{"compound": "Ta-Ir-Co compound TaIrCo", "space_group": "P6₃/mmc, no. 194", "system": "(10-10)-oriented surface, slab thickness = 3.7 Å", "method": "r²SCAN", "specific surface energy [J/m²]": 2.6}
{"compound": "β-Ti₄Bi₂O₁₁", "system": "vanadium at the Ti position (site 2 of 2), 1 out of 8", "method": "HSE", "remark": "doubtful", "computed max. energy gap near EF [eV]": 2.691, "measured": "undoped Ti4Bi2O11 (monoclinic, C2/c): optical gap 3.24 eV (powder, UV-Vis diffuse reflectance)"}
{"compound": "Ba-Pt-Ga compound BaPtGa", "space_group": "P2₁3, no. 198", "system": "(001)-oriented surface, slab thickness = 13.6 Å", "method": "GGA-PBEsol", "D(E) averaged from about 0.2 eV below to about 0.2 eV above EF [states/eV per atom]": 0.590}
{"compound": "Ge₂BiInTe₅", "space_group": "P3m1, no. 156", "system": "Pb at the In position, 1 out of 4", "method": "MACE-MPA-0 (machine-learned potential)", "remark": "doubtful: it includes the strain energy of another functional's geometry", "ΔE_sub [eV]": 0.1}